Simulation summary

ordered In0.6Al0.4As (R3m), +4.5% uniaxial strain along [0001] by MACE-MPA-0 (machine-learned potential) → E_strained − E_unstrained 14.70 meV/atom, axial stress under uniaxial loading (tensile positive) 3.859 GPa
Al2 In1 P2 Sb1 (P3m1), +1.2% biaxial strain in the (0001) plane by PET-OMAD-S (machine-learned potential) → E_strained − E_unstrained 2.567 meV/atom, mean in-plane stress σ∥ (positive = tensile) 1.417 GPa
La2 O2 Se1 (I4/mmm), +1% biaxial strain in the (001) plane by PET-OMat-S (machine-learned potential) → E_strained − E_unstrained 1.910 meV/atom, mean in-plane stress σ∥ (positive = tensile) 1.500 GPa
Br3 Cs1 Pb1 (R-3c), +1.5% biaxial strain in the (0001) plane by MACE-MPA-0+D3(BJ) (machine-learned potential) → E_strained − E_unstrained 1.879 meV/atom, mean in-plane stress σ∥ (positive = tensile) 0.496 GPa